Computed values

Cm2Cl5 (space group C2/c); r2SCAN; site-projected magnetic moment of curium 6.29 μ_B
Y4GaAlO (space group Cmcm); r2SCAN; reflectivity (450 nm) 47 %; reflectivity (550 nm) 47 %; reflectivity (633 nm) 52 %; reflectivity (650 nm) 52 %
FeCO3 (space group C2/c); r2SCAN+U; avg. spin mag. moment per Fe (own + induced) 4 μ_B
ZnCoCm2O6 (space group R-3); HSE06; largest site-projected moment magnitude in the curium atomic spheres 6.42 μ_B; largest sphere-integrated Co moment magnitude 1.07 μ_B
BaFe2S3 (space group Pm); r2SCAN; elastic stiffness C44 22.3 GPa; elastic stiffness C55 14.8 GPa; elastic stiffness C66 21.8 GPa; elastic stiffness C15 5.0 GPa; elastic stiffness C25 2.6 GPa; elastic stiffness C35 4.6 GPa
Sr4HgSn2 (space group R-3m); r2SCAN; shear modulus of elasticity 21.1 GPa; Young's modulus E 51.1 GPa; Poisson ratio 0.21; density 5.05 g cm⁻³; modulus of hydrostatic compression 29.6 GPa; universal elastic anisotropy index 0.06
Sr3Si5 (space group Fdd2); r2SCAN; opaque-surface solar absorptance α_sol 57 %; visible light transmission (VLT) through a 10 nm film 34 %; energy width ΔE of the hyperbolic window 0.00 eV; average interband ε₂ between 800 and 2500 nm 21
Sr2IrAgN (space group P4/mmm); r2SCAN; E_f -0.58 eV atom⁻¹